Simulation summary

We ran HSE06 hybrid DFT on a zinc atom occupying a gallium lattice site neighboring a zirconium atom occupying a gallium lattice site in monoclinic gallia (charge +1, spin 1/2, on the Ga site with 4 O at a mean 1.84 Å and the Ga site with 6 O at a mean 2.00 Å, about C1 symmetry, nucleus: Ga with 4 O at 1.81 to 1.90 Å, 1.9 Å from the atom with the most spin) (remark: the isotropic part lacks core polarization) and found that its isotropic hf interaction constant a of ⁶⁹Ga is -61.4 MHz and its ⁶⁹Ga anisotropic hyperfine parameter b (A∥ = a + 2b) is -0.92 MHz.

When an iron atom occupying a gallium lattice site neighboring a beryllium interstitial in gallium mononitride (GaN) (charge +2, spin 5/2, about Cs symmetry, nucleus: Ga with 4 N at 1.93 to 1.95 Å, 3.21 Å from the atom with the most spin, mean of 2 alike) is calculated with HSE06 hybrid DFT (remark: the isotropic part lacks core polarization), the isotropic hf interaction constant a of ⁶⁹Ga is 6.70 MHz and the ⁶⁹Ga anisotropic hyperfine parameter b (A∥ = a + 2b) is 1.12 MHz.

We ran PBEsol on HSE06 geometries on an iridium interstitial in gallium monoarsenide (GaAs) (charge +2, spin 1/2, about Cs symmetry, nucleus: Ga with 4 As at 2.44 to 2.47 Å, 4.1 Å from the atom with the most spin, mean of 2 alike) (remark: the isotropic part lacks core polarization) and found that its isotropic hf interaction constant a of ⁶⁹Ga is 97.9 MHz and its ⁶⁹Ga anisotropic hyperfine parameter b (A∥ = a + 2b) is 6.25 MHz.

We ran PBEsol on HSE06 geometries on a vacancy on the phosphorus sublattice neighboring a hydrogen interstitial in gallium monophosphide (GaP) (charge +1, spin 1/2, about Cs symmetry, nucleus: Ga with 4 P at 2.36 Å, 3.86 Å from the atom with the most spin) (remark: this charge is never the stable one; the isotropic part lacks core polarization) and found that its isotropic hf interaction constant a of ⁶⁹Ga is 74.5 MHz and its ⁶⁹Ga anisotropic hyperfine parameter b (A∥ = a + 2b) is 4.45 MHz.